We ran GGA-PBE on a neutral missing Si atom in tetragonal ZrSiTe [P4/nmm] (24-atom cell, chemical potentials of the pure elements) (remark: doubtful: it includes the strain energy of another functional's geometry) and found that its energy of formation is 2.23 eV.
We ran GGA-PBEsol on a neutral S vacancy in Cd2SSe [P-4m2] (under +3% of biaxial strain in the (001) plane, 32-atom cell, from the pure elements) and found that its energy of formation is 2.88 eV.